Simulation summary

| Formula | Symmetry | System | Theory | Remark | Result |
|---|---|---|---|---|---|
| cubic Nb3Al (triniobium aluminide) | Pm-3n | isolated 0.46 nm thick (100) slab, 3-atomic-layer film at 300 K, mixed Al–Nb termination at each surface, current flow along the less conducting <100> direction in the film plane | RPBE on rescaled r2SCAN geometries | not checked against measurements; functionals differ widely on its moments | conductance per unit width in the ballistic limit 4.29 G₀/nm; ballistic electrical conductance divided by cross-section area 0.724 ×10¹⁵ S/m²; ratio of ballistic conductance per cross-sectional area to that of the bulk 0.754; conductivity relative to bulk at the same constant relaxation time 0.941; majority-spin fraction of the ballistic conductance 60 % |
| adsorbed In monomer on the p(2×2) buckled-dimer phase of clean Ge(100) | - | - | transition-state theory on rev-vdW-DF2 with r2SCAN+rVV10's prefactor | the same calculation in r2SCAN+rVV10 missed its lab check on barriers; the search for paths was incomplete; the prefactor is assumed, and may be tenfold off | jump rate per path along the easiest diffusion direction at 25 °C 1.2e+08 s⁻¹; jump rate per path along the easiest diffusion direction at 100 °C 8.7e+08 s⁻¹; jump rate per path along the easiest diffusion direction at 250 °C 8.4e+09 s⁻¹; jump rate per path along the easiest diffusion direction at 400 °C 3e+10 s⁻¹ |
| cubic C (carbon) | Fd-3m | indium on a lattice site (InC), charge +1, spin 1, about C3v symmetry, nucleus: C with 3 C at 1.50 Å and 1 In at 1.88 Å, 3.14 Å from the atom with the most spin | hybrid DFT (HSE06) | - | principal ¹³C hyperfine coupling constant of smallest magnitude -3.55 MHz; ¹³C hyperfine tensor eigenvalue with the second-largest absolute value -3.55 MHz; ¹³C hyperfine tensor eigenvalue with the largest absolute value -6.31 MHz; core spin-polarisation contribution to the ¹³C Fermi contact term 0.08 MHz |
| H interstitial in amorphous Sn-Zn-O (Sn:Zn = 1:2) | - | - | hybrid DFT (HSE06) | a learned potential made the glass; not checked against measurements; the RPA puts such levels lower in energy | std. dev. over samples of the (+1/-1) CTL (lowest-energy site per charge state, hydride sites only at charge -1) 0.09 eV |
| Nb_3 on single-layer MoSe2 | - | putative global minimum, unreacted with the surface | rev-vdW-DF2 | the same calculation in r2SCAN+rVV10 missed its lab check; rests on an intact structure that is metastable against reacting with the surface; the program warned about an electronic state | adatom detachment energy (one atom, final state an isolated adatom) 3.34 eV |
| cubic scandia | Ia-3 | magnesium-for-scandium substitution (MgSc), at the Sc site with 6 O neighbors (average distance 2.12 Å), spin moment 1 μB in the 0 charge state and 0 μB in the -1 charge state, with the -1 charge state in a metastable structure | hybrid DFT (HSE06) | the same atoms are lower as another defect; from an extrapolated curve; such barriers missed their lab check, and real ones can be far lower | classical barrier for hole capture at charge state -1 (configuration-coordinate diagram) 0.01 eV; hole capture barrier from Marcus theory (initial charge state -1) 0.03 eV |
| sapphire (aluminum oxide) | - | defect pair of a silicon-for-aluminum substitution and a silicon-for-aluminum substitution (SiAl–SiAl), charge -1, spin 1/2, about C3 symmetry, nucleus: Si with 3 O at 1.79 Å and 1 Si at 2.15 Å, part of the defect and with the most spin | DD-PBE0 on HSE06 geometries | this charge is never the stable one | net unpaired spin inside the atomic Voronoi polyhedron 0.512 electrons |
| the gas-phase ligand exchange TaHCl4 + SiH4 → TaH2Cl3 + SiH3Cl | - | - | PW6B95-D3(BJ)//ωB97X-D3(BJ) | not checked against measurements | enthalpy of reaction at 298 K 61.3 kJ/mol |
| O vacancy near the nitrided SiO2/4H-SiC interface (polar faces) | - | 0.4 Å into the amorphous SiO2 from interface 1, the Si face, (0001), of 4H-SiC against nitrided SiO2, total charge 0, reaction: Si-Si + NH3 → Si-NH2 + H-Si | RPBE | one path at one site in one model; an end point may not be fully relaxed; may include a change elsewhere in the stack; not checked against measurements | energy of the transition state with respect to the neutral site plus free NH3 1.44 eV; FS energy referenced to the separated reactants, neutral site and gas-phase NH3 0.35 eV |
| Nb(OH)2Cl3 + H2O → Nb(OH)3Cl2 + HCl (gas-phase protonolysis) | - | - | ωB97M-V//ωB97X-D3(BJ) | - | Eckart tunneling coefficient of the highest-lying transition state at 100 °C 1.1; Eckart tunneling coefficient of the highest-lying transition state at 200 °C 1.1; Eckart tunneling coefficient of the highest-lying transition state at 300 °C 1.1; Eckart tunneling coefficient of the highest-lying transition state at 400 °C 1 |
| 4H-silicon carbide | - | defect pair of a beryllium-for-silicon substitution and a phosphorus-for-carbon substitution (BeSi–PC), minimum-energy configuration at every charge state | HSEsol | the spin is unsure; not checked against measurements | charge-state +1 relaxation volume, Fermi level pinned to the valence band edge 6.2 Å3; relaxation volume of the defect with charge +1, electron chemical potential at the CBM 6.6 Å3; strain derivative of the defect formation energy, dE_f/dε, for biaxial tension in the (001) plane, q = +1, EF at the VBM -127 meV/%; strain sensitivity of the defect formation energy under [100] uniaxial tensile stress, signed minimum over orientations (q = +1, Fermi level at VBM) -151 meV/%; max. dE_f/dε over orientations (uniaxial stress ∥ [100], tensile ε > 0, q = +1, EF = E_VBM) 0 meV/% |
| the reaction SiH3CH3* → CH3* + SiH3* on Si-terminated PtSi(011) (axes b < a < c) precovered with 3.8 CH2CHCH2 per nm² | - | 1.58 nm² cell | RPBE//rev-vdW-DF2 | the barrier may be too high, as the path starts above the reactants' lowest state | reverse activation barrier from the separately adsorbed products 3.05 eV; apparent activation energy relative to the gas-phase reactant 2.71 eV; ΔETS relative to the clean surface (gas-phase reference for both) 1.00 eV |
| gaseous AuF2 | - | name: gold difluoride | binary-encounter-Bethe (BEB) theory on G0W0 levels//ωB97X-D3(BJ) | not checked against measurements | 15 eV total electron ionisation (EI) cross-section 0.363 Å²; 20 eV total electron ionisation (EI) cross-section 1.91 Å²; 30 eV total electron ionisation (EI) cross-section 4.41 Å²; 50 eV total electron ionisation (EI) cross-section 6.81 Å²; 70 eV total electron ionisation (EI) cross-section 7.68 Å²; 100 eV total electron ionisation (EI) cross-section 8.01 Å² |
| beta-silicon nitride | - | iridium-for-silicon substitution (IrSi), charge -1, spin 1, about Cs symmetry, nucleus: N with 2 Si at 1.66 Å and 1 Ir at 2.03 Å, 2.03 Å from the atom with the most spin, mean of 2 alike | r2SCAN on HSE06 geometries | the ground state is unsure | e²Qq/h (¹⁴N) -1.81 MHz; net unpaired spin inside the atomic Voronoi polyhedron 0.155 electrons |
| gas-phase ligand exchange Sn(N(CH3)2)4 + AlCl3 → Sn(N(CH3)2)3Cl + Al(N(CH3)2)Cl2 | - | - | PBE0-D3(BJ)//ωB97X-D3(BJ) | not checked against measurements | enthalpy of reaction at 298 K -50.0 kJ/mol |
| a-InZnO (In:Zn = 1:5) | - | O atom (bonded to 4 Zn at 1.95 to 2.05 Å), undefected host, quenched structure no. 5 | r2SCAN with semicore states | such values missed their lab check; a learned potential made the glass | NQCC C_Q for ¹⁷O -1.98 MHz |
| zinc-blende GaAs | F-43m | As on Ga's site next to O on As's site, charge 0, spin 1/2, about C3v symmetry, nucleus: O with 3 Ga at 1.98 Å, part of the defect, 3.11 Å from the atom with the most spin | hybrid DFT (HSE06) | this charge is never the stable one; the cell is far too small for this state | local p-channel spin population (PAW-sphere projection) -0.005 electrons |
| cubic WN (tungsten mononitride) | Pm-3m | bismuth-for-nitrogen substitution (BiN), rich limits from the elemental reference phases or the onset of spontaneous vacancy formation, neglecting secondary compound phases | PBEsol on r2SCAN geometries | not checked against measurements | defect formation energy of dissolved Bi, W-rich chemical potentials, bulk Bi reference 8.24 eV; defect formation energy of dissolved Bi, N-rich chemical potentials, bulk Bi reference 9.33 eV |
| a-InGaO (In:Ga = 1:2) | - | Ga atom (bonded to 5 O; to 6 O without the defect; 2.31 Å from the defect) at an O vacancy (charge 0; the missing O was bonded to 3 Ga; nearest metals Ga at 1.6 Å, Ga at 1.7 Å, Ga at 2.3 Å, Ga at 2.9 Å and Ga at 3.1 Å) | DFT (r2SCAN) | not checked against measurements; a learned potential made the glass; with the core hole its sign may differ | initial-state gallium 1s core-electron binding energy minus its mean value in the film without defects 0.33 eV; initial-state gallium 1s core-electron binding energy minus that of the same atom without the defect 0.26 eV |
| rearranged form of bare monoclinic HfO2(001), then modified (O replaced by 2 F: 11.4 per nm²) | - | recoil ejection of HfF4 from the surface, kick along the outward normal to the group HfF4 as a whole with ligands that it shared with its neighbours, which has 2 Hf-O, 1 Hf-F and 4 F-Hf bonds to the surface and whose Hf lies 1.22 Å below the highest atom, 1.06 nm² cell at 0 K, one trajectory after a recoil of 19.1 eV | r2SCAN molecular dynamics | may be off, as the trajectory didn't conserve energy well | surface-normal KE of HfF4 at 14.78 fs 16.22 eV; surface-normal KE of HfF4 at 29.65 fs 12.74 eV; surface-normal KE of HfF4 at 47.9 fs 10.03 eV; surface-normal KE of HfF4 at 64.85 fs 8.31 eV; surface-normal KE of HfF4 at 85.54 fs 6.97 eV; surface-normal KE of HfF4 at 108.88 fs 5.79 eV |
| a-InGaO (In:Ga = 1:1) | - | O atom (bonded to 3 In and 1 Ga at 1.85 to 2.34 Å), undefected host, quenched structure no. 7 | r2SCAN with semicore states | such values missed their lab check; a learned potential made the glass | NQCC C_Q for ¹⁷O -2.61 MHz |
| wurtzite aluminum nitride | - | defect pair of a carbon-for-nitrogen substitution and a gallium-for-aluminum substitution (CN–GaAl), charge +1, spin 1, about C1 symmetry, nucleus: N with 4 Al at 1.86 to 1.91 Å, 3.07 Å from the atom with the most spin | PBEsol on HSE06 geometries | - | isotropic part of the nitrogen-14 hyperfine tensor 1.74 MHz; ¹⁴N dipolar HFCC A_dip (A∥ = A_iso + 2A_dip) 1.92 MHz; e²Qq/h (¹⁴N) 0.41 MHz; net unpaired spin inside the atomic Voronoi polyhedron 0.072 electrons |
| clean Pt(111) | - | C atom (bonded to O and Mo; one of 3 alike) of intact adsorbed Mo(CO)6, adsorbed at an areal density of 0.94/nm² | r2SCAN on r2SCAN+rVV10 geometries | at best metastable, as a reacted form is lower | ground-state QTAIM charge of C 0.93 e; final-state partial charge on C from Bader analysis, including the charge of the core hole 0.30 e; Bader electrons gained by the adsorbate upon core-hole creation (overestimates the charge transfer) 0.91 |
| ZrAl3 | I4/mmm | D023 structure, in shear on (001) along [010], other stresses relaxed | DFT (r2SCAN) | this method missed its lab check | ideal shear strength (first maximum of the true stress) 14.9 GPa; ratio of ideal shear strength to shear modulus 0.161 |